NbV3Mo2Si4 (No. 38) by PET-MAD-S 1.6 (machine-learned potential) → formation energy -0.49 eV per atom
HfTaSe (No. 129) by r²SCAN+rVV10 (remark: doubtful: it includes the strain energy of another functional's geometry) → formation energy -0.87 eV per atom
BaSr (I41/amd) by PBEsol → formation energy 0.00 eV per atom
MnCoPd2Ni8 (No. 2) by SevenNet-l3i5 (machine-learned potential) → formation energy 0.03 eV per atom
Mg3ScAlSiO8 (No. 8) by HSE06 → formation energy -2.96 eV per atom
NbSn2S4Se2 (No. 12) by SevenNet-0 (machine-learned potential) (remark: doubtful: it includes the strain energy of another functional's geometry) → formation energy -0.53 eV per atom
ordered Ba0.5Ca0.5 (No. 129) by PET-OMat-S (machine-learned potential) (remark: doubtful: it relaxed to a cell whose proportions differ from the given one's by over 8%) → formation energy 0.03 eV per atom
La3CoAl3Sn2 (No. 189) by PBEsol → formation energy -0.59 eV per atom
ordered Ta0.5Nb0.5W3 (No. 44) by HSE06 (remark: doubtful: it includes the strain energy of another functional's geometry) → formation energy -0.08 eV per atom
BaSc2HfO6 (No. 26) by PBEsol → formation energy -3.38 eV per atom
Al6P5As (C222) by HSE06 → formation energy -0.72 eV per atom
ordered Hf0.375Ti0.625N (No. 166) by PBEsol → formation energy -1.87 eV per atom
HfNi4P2 (No. 136) by MACE-MPA-0 (machine-learned potential) → formation energy -0.78 eV per atom
CaNi4Sb2 (No. 140) by LDA (remark: doubtful: it includes the strain energy of another functional's geometry) → formation energy -0.35 eV per atom
ordered Ta0.8Nb0.2Mo (No. 123) by r²SCAN+SOC (remark: doubtful: it includes the strain energy of another functional's geometry) → formation energy -0.19 eV per atom
W2B3 (No. 44) by vdW-DF2 (remark: doubtful: it includes the strain energy of another functional's geometry) → formation energy -0.13 eV per atom